DFT results

Calculations on BaSrHfSnO6 (I-4) with LAK yield a computed energy gap of 5.17 eV.

Calculations on GeSiO4 (Cmmm) (+3% biaxial strain in the (001) plane, other dimensions held) with GLLB-SC yield a computed energy gap of 4.67 eV.

Experiment gives NaSb (P21/c) a band gap of 0.82 eV. Calculations on NaSb (P4/mmm) with optB88-vdW yield a computed energy gap of 0.00 eV.

As measured, S (Fddd) has a band gap of 2.6 eV (300 K). Calculations on sulfur (S) (P3121) with B3PW91 yield a computed energy gap of 2.73 eV.

Calculations on NaCd2 (Fd-3m) with WC yield a computed energy gap of 0.00 eV.

Calculations on Be3ZnO3Se (Pm) (uniaxial [100] strain of +0.75%) with HSE06@PBE yield a computed energy gap of 1.25 eV.

Experimentally, CdTe (F-43m) has a band gap of 1.56 eV (bulk). Calculations on NaCl-type cadmium telluride with PBE+D4 yield a computed energy gap of 0.00 eV.

Calculations on PbB2SiO6 (R-3) (same cell size and shape as PbB2GeO6) with PW91 yield a computed energy gap of 4.33 eV.

Calculations on NaNbSe2 (P63/mmc) (under biaxial strain of -1.2% in the (0001) plane) with GW (G0W0@PBEsol) yield a computed energy gap of 0.83 eV.

Calculations on MgCdS2 (P4/mmm) with r2SCAN yield a computed energy gap of 0.71 eV.

Calculations on PtIrAlAs (Pmn21) with PBEsol yield a computed energy gap of 0.00 eV.

With PBE, we obtain for Cu2InScO4 (C2/m) (same cell size and shape as Cu2InAlO4) a computed energy gap of 1.22 eV.